DFT results

Formula & Space group & Theory & Result \\
\hline
La3PoI7 & P3m1, trigonal & r²SCAN+rVV10 & number of electrons in occupied 5d states per La atom 1.8; number of electrons in occupied 4f states per La atom 0.2; occupied La 4f band centre relative to the VBM -0.93 eV; number of electrons in occupied 6p states per Po atom 4.5; occupied Po 6p band centre relative to the VBM -0.34 eV; number of electrons in occupied 5p states per I atom 5.3 \\
Ni(VO)2(PO4)2·4H2O & I4/m & r²SCAN+U & opposite-spin valence band edge below the VBM 1.21 eV; conduction band edge splitting ΔEc between spin channels 0.74 eV \\
Sc3NiGe3 & C2/m, monoclinic & DFT (r2SCAN) & elastic constant C46 6.7 GPa \\
Cs2KNa2ReO6 & C2/m, monoclinic & DFT (r2SCAN) & electron band mass 1.60 m₀ \\
MnRhSe4 & P2/m, monoclinic & r²SCAN+rVV10 & Mn 3d partial density of states at the Fermi level per eV per Mn atom 0.16; Rh 4d partial density of states at the Fermi level per eV per Rh atom 0.54; Se 4p partial density of states at the Fermi level per eV per Se atom 0.43 \\
BaFe(PO4)(OH) & P2_12_12_1, orthorhombic & hybrid DFT (HSE06) & calculated E_gap 4.2 eV \\
Sr7CaMnFe7O24 & R3m, rhombohedral & r²SCAN+U & heat of formation -2.3 eV per atom \\
LaRuIn & C2/m & DFT (r2SCAN) & width of the hyperbolic region 0.00 eV; absorptive part ε2 of the interband dielectric function averaged from 800 to 2500 nm 42 \\
AgAuZn2 & P4/mmm, tetragonal & DFT (r2SCAN) & unscreened plasma energy of the conduction electrons 9.15 eV; minimum Drude plasma frequency over polarization directions 9.02 eV; LSPR quality factor −ε′/ε″ (λ = 633 nm) 1.1; solar absorptivity of the opaque material 17 %; fraction of daylight transmitted by a 10-nm-thick film 27 %; width of the hyperbolic region 0.00 eV \\
RbPtUS3 & Cmcm, orthorhombic & DFT (r2SCAN) & net spin moment 0.2 μ_B/atom \\
C12H14N4S2 & P-1 & r²SCAN+rVV10 & elastic constant C11 20.6 GPa; elastic constant C12 13.2 GPa; elastic constant C13 7.2 GPa; elastic constant C22 18.8 GPa; elastic constant C23 9.2 GPa; elastic constant C33 19.9 GPa \\
Cs2LiInAs2 & Ibam, orthorhombic & r²SCAN+rVV10 & minimum indium–arsenic bond distance d_min 2.71 Å; minimum lithium–arsenic bond distance d_min 2.81 Å; minimum cesium–arsenic bond distance d_min 3.59 Å \\